First-principles data

K<sub>5</sub>As<sub>4</sub> (I4<sub>1</sub>/a) / r²SCAN+rVV10 / mean atomic volume: 33 Å³ per atom
LaBe<sub>12</sub>Si (Fm-3c) / r2SCAN / mean atomic volume: 11 Å³ per atom